When GeSi3C3Sn (P3m1) is calculated with GGA-PBE, the near-Fermi-level density of states (DOS, window half-width ≈ 0.2 eV) is 0.153 states/eV per atom. When the (001) PtSn4 surface (Ccce) (d_slab = 9.6 Å) is calculated with DFT-LDA, the near-Fermi-level density of states (DOS, window half-width ≈ 0.2 eV) is 0.594 states/eV per atom. When the (010) MnP-type NiGe surface (d_slab = 6.9 Å) is calculated with vdW-DF-cx, the near-Fermi-level density of states (DOS, window half-width ≈ 0.2 eV) is 0.496 states/eV per atom. We ran GGA-PBE on the (11-20) WMoN2 surface (P3m1) (d_slab = 8.7 Å) and found that its near-Fermi-level density of states (DOS, window half-width ≈ 0.2 eV) is 0.561 states/eV per atom. We ran r²SCAN on the (11-20) surface of TiAl (P-6m2) (10.0 Å film) and found that its near-Fermi-level density of states (DOS, window half-width ≈ 0.2 eV) is 0.693 states/eV per atom. We ran GGA-PBE on the (101) surface of RuNiSi4 (P4/mmm) (6.4 Å film) and found that its near-Fermi-level density of states (DOS, window half-width ≈ 0.2 eV) is 0.442 states/eV per atom. We ran PW91 on a (001) film of Y2Al3As2 (about 14 Å thick (on the ordered crystal's own axes), with Bi for the outermost As) and found that its near-Fermi-level density of states (DOS, window half-width ≈ 0.2 eV) is 0.350 states/eV per atom. We ran GGA-PBE on TaWGe2Si2 (Amm2) and found that its near-Fermi-level density of states (DOS, window half-width ≈ 0.2 eV) is 0.251 states/eV per atom. When the (10-10) epsilon-TaN surface (P-62m) (d_slab = 16.6 Å) is calculated with AM05, the near-Fermi-level density of states (DOS, window half-width ≈ 0.2 eV) is 0.245 states/eV per atom. When the (110) V5S4 surface (I4/m) (d_slab = 12.5 Å) is calculated with GGA-PBEsol, the near-Fermi-level density of states (DOS, window half-width ≈ 0.2 eV) is 0.892 states/eV per atom. When the (001) rock-salt NiO surface (d_slab = 12.3 Å) is calculated with GGA-PBE (remark: doubtful), the near-Fermi-level density of states (DOS, window half-width ≈ 0.2 eV) is 0.945 states/eV per atom. When the (100) Nb3MoCN2 surface (I4mm) (d_slab = 8.7 Å) is calculated with GGA-PBEsol, the near-Fermi-level density of states (DOS, window half-width ≈ 0.2 eV) is 0.618 states/eV per atom. We ran r²SCAN on the (10-10) WAl5 surface (P6_322) (d_slab = 12.8 Å) and found that its near-Fermi-level density of states (DOS, window half-width ≈ 0.2 eV) is 0.310 states/eV per atom. When a (110) film of FePt (about 8 Å thick, with Ni for the outermost Fe) is calculated with vdW-DF-cx, the near-Fermi-level density of states (DOS, window half-width ≈ 0.2 eV) is 0.863 states/eV per atom, the degree of spin polarisation around EF is -24.77 % and the maximum site-projected spin moment is 3.069 μ_B. We ran optB88-vdW on the (11-20) Si2CGe surface (P6_3mc) (d_slab = 5.1 Å) and found that its near-Fermi-level density of states (DOS, window half-width ≈ 0.2 eV) is 0.719 states/eV per atom. When L10 MgIn is calculated with WC, the near-Fermi-level density of states (DOS, window half-width ≈ 0.2 eV) is 0.394 states/eV per atom and the Fermi velocity averaged over the Fermi surface is 12.91 10⁵ m/s. When the (100) MgCuO2 surface (Pmn2_1) (d_slab = 8.3 Å) is calculated with GGA-PBEsol, the near-Fermi-level density of states (DOS, window half-width ≈ 0.2 eV) is 0.552 states/eV per atom, the degree of spin polarisation around EF is -34.31 % and the maximum site-projected spin moment is 0.365 μ_B. When a (001) film of HfC (about 9 Å thick) is calculated with GGA-PBE, the near-Fermi-level density of states (DOS, window half-width ≈ 0.2 eV) is 0.153 states/eV per atom. When the (0001) TaGeSi surface (P3_212) (d_slab = 11.1 Å) is calculated with GGA-PBEsol, the near-Fermi-level density of states (DOS, window half-width ≈ 0.2 eV) is 0.680 states/eV per atom. We ran optB88-vdW on the (110) surface of TiZrN2 (P4/mmm) (11.0 Å film) and found that its near-Fermi-level density of states (DOS, window half-width ≈ 0.2 eV) is 0.453 states/eV per atom. We ran r2SCAN+SOC on Zr2Rh (I4/mcm) and found that its near-Fermi-level density of states (DOS, window half-width ≈ 0.2 eV) is 1.285 states/eV per atom. We ran revPBE on the (0001) C40 NbSi2 surface (d_slab = 4.4 Å) and found that its near-Fermi-level density of states (DOS, window half-width ≈ 0.2 eV) is 0.564 states/eV per atom. We ran GGA-PBE on the (100) surface of SrAuSi3 (I4mm) (4.5 Å film) (remark: doubtful) and found that its near-Fermi-level density of states (DOS, window half-width ≈ 0.2 eV) is 0.503 states/eV per atom. We ran GGA-PBEsol on a (001) slab of osbornite (TiN) (d_slab = 14.7 Å) and found that its near-Fermi-level density of states (DOS, window half-width ≈ 0.2 eV) is 0.448 states/eV per atom.